* clean Cu(111), reaction C4H9S* + NH3 → BuSH + NH2* at a full inhibitor layer of butanethiol (bound by BuSH → C4H9S* + ½ H2; 6.1 per nm²), 1.48 nm² supercell: r2SCAN+rVV10 Bader net atomic charge of the reacting S at the saddle point -0.24 e, Bader net atomic charge of the reacting N at the saddle point -1.23 e, Bader net atomic charge of the reacting H at the saddle point 0.20 e
* bare TiN(100), reaction [C4H3S]* + Ru(tmm)(CO)3 → [C4H3S]Ru(tmm)(CO)2* + CO (Ru(tmm)(CO)3 = tricarbonyl(trimethylenemethane)ruthenium) at a full inhibitor layer of thiophene (bound by thiophene → C4H3S* + ½ H2; 3.9 per nm²), less one molecule per cell,, 1.78 nm² cell: r2SCAN+rVV10 (remark: an unconfirmed saddle) Bader net atomic charge of the reacting S at the saddle point 0.08 e, Bader net atomic charge of the reacting Ru at the saddle point 0.86 e, Bader net atomic charge of the reacting C at the saddle point 1.13 e